{"compound": "ZnF₂ adsorbed on the Ru (0001) facet", "method": "RPBE//rev-vdW-DF2", "remark": "the same calculation in rev-vdW-DF2 missed its lab check on binding energies", "adsorption free energy in the harmonic approximation at 200 °C and 10 Pa [eV]": 0.20, "adsorption free energy in the harmonic approximation at 300 °C and 10 Pa [eV]": 0.44, "adsorption free energy in the harmonic approximation at 400 °C and 10 Pa [eV]": 0.66}
{"compound": "self-trapped-hole peroxide state (q = +2) in a-In-Ga-Zn-O with In:Ga:Zn = 2:1:1", "system": "on atoms within a few Å of an O site at the VBM, initially bonded to Zn (1.92 Å), In (2.06 Å) and In (2.13 Å)", "method": "HISS", "remark": "a learned potential made the glass; not checked against measurements, and a related check on crystals missed; a single hole may be bound too weakly; one site in one model", "effective U parameter (correlation energy) [eV]": -0.66}
{"compound": "monoclinic HfO2", "space_group": "P21/c", "system": "interstitial Fe, charge +3, spin 3/2, about Ci symmetry, nucleus: Fe with 4 O at 1.81 to 1.85 Å and 2 Hf at 2.58 to 2.59 Å, part of the defect and with the most spin", "method": "DD-PBE0 on HSE06 geometries", "Voronoi atomic spin population ρ [electrons]": 2.769}
{"compound": "amorphous phase of In-Ga-Zn-O with 1:1:4 cation stoichiometry", "system": "Zn atom (bonded to 4 O at 1.92 to 2.14 Å), no defects, quench #3", "method": "r2SCAN with semicore states", "remark": "such values missed their lab check; a learned potential made the glass", "zinc-67 quadrupolar coupling C_Q [MHz]": -23.2}
{"compound": "wurtzite AlN", "space_group": "P6₃mc", "system": "Be–vacancy defect pair (BeAl–VAl), net spin moment: 0 μB for charge -2, 1 μB for charge -3", "method": "HSE06", "remark": "the spin is unsure; may be a broken-symmetry spin state; the pair isn't bound at some charges", "configuration coordinate displacement ΔQ for the -2/-3 transition [amu^½ Å]": 1.31, "largest single-atom relaxation between charge states -2 and -3 [Å]": 0.14}
{"compound": "gaseous GeCl2(C2H4)⁻", "system": "doublet, anion of: dichloro(ethylene)germanium", "method": "ωB97X-D3(BJ)", "Hirshfeld spin population on the ethylene ligand": 0.84}
{"compound": "adsorbed layer of CHC on Si-terminated NiSi₂(111)", "system": "simulation cell of 1.15 nm² in the surface plane", "method": "rev-vdW-DF2", "remark": "the surface itself rearranges", "work function for an areal density of 13.0 adsorbates per nm² [eV]": 3.42, "average Bader charge per adsorbate at a coverage of 13.0 nm⁻² [e]": -1.39}
{"compound": "gaseous ZrCl4(thf)", "system": "name: tetrachloro(tetrahydrofuran)zirconium", "method": "B2GP-PLYP-D3(BJ)//ωB97X-D3(BJ)", "remark": "not checked against measurements", "vertical IE [eV]": 10.78, "adiabatic IE [eV]": 9.60, "vertical electron affinity (VEA) [eV]": 0.58, "AEA [eV]": 1.04, "VDE (anion) [eV]": 1.41}
{"compound": "(2×1) Ge(100) with one hydrogen atom chemisorbed on each atom of the surface dimers", "system": "etch step (*Ge)GeF3 + HCl(g) → *GeH + GeClF3(g) (HCl breaking the last Ge-Ge back bond; once the site has reacted with 2 HF), periodic slab with a lateral area of 1.28 nm²", "method": "r2SCAN+rVV10", "remark": "its k-points omit Γ, so the gap may be too wide", "theoretical energy gap Eg of the thin slab with its surface states prior to the reaction [eV]": 1.48}
{"compound": "neutral N atom interacting with a neutral In atom in vacuum", "system": "pair energy minus the sum of the isolated-atom energies, lowest state found", "method": "scalar-relativistic Hartree-Fock", "remark": "not checked against measurements", "pair potential V(r) at r = 1 Å [eV]": 56.53, "pair potential V(r) at r = 1.1 Å [eV]": 36.79, "pair potential V(r) at r = 1.2 Å [eV]": 24.18, "pair potential V(r) at r = 1.3 Å [eV]": 15.97, "pair potential V(r) at r = 1.4 Å [eV]": 10.42, "pair potential V(r) at r = 1.5 Å [eV]": 6.750}
{"compound": "CoCl₂ bulk", "space_group": "R-3m", "system": "etch reaction CoCl2(s) + HNMe2(g) → CoCl(NMe2)(g) + HCl(g)", "method": "ωB97M-V//r2SCAN+rVV10", "remark": "only r2SCAN+rVV10 has a lab check's verdict", "ΔE_overall per atom removed [eV]": 3.46}
{"compound": "thermal ALD of RhAl on Al/Rh-terminated RhAl(110) from [RhCl(CO)2]2, then Al(N(CH3)2)3, then H2", "system": "doses: 10 Pa for 2 s then 100 Pa for 10 s then 100 Pa for 10 s, with 5 s purges", "method": "a mean-field microkinetic model on RPBE//rev-vdW-DF2 (worse than guessing on published processes)", "remark": "this model missed its lab check; growth from the precursor alone may be false; the model has no sink for the precursor's carbon, so any that stays limits growth; self-limited growth, off the film's composition, with solid C favoured", "net Al atom uptake per ALD cycle at 100 °C [atoms/nm²]": 0.00, "net Rh atom uptake per ALD cycle at 100 °C [atoms/nm²]": 10}